DFT results

BaSrTi2O6 (Fm-3m) was studied in WC (remark: doubtful: it includes the strain energy of another functional's geometry), where its energy of mixing from SrTiO3 and BaTiO3 in the I4/mcm structure equals 7.797 meV/atom.